Calculated properties

wurtzite aluminum nitride, Mn atom occupying an Al lattice site (Mn_{Al}), charge +1, spin 3/2, about Cs symmetry, nucleus: Al with 4 N at 1.87 to 1.95 Å, 3.08 Å from the atom with the most spin; PBEsol on HSE06 geometries (remark: the isotropic part lacks core polarization); isotropic component of the aluminum-27 hyperfine interaction: 5.62 MHz; ²⁷Al anisotropic hyperfine constant b (A∥ = a + 2b): 0.88 MHz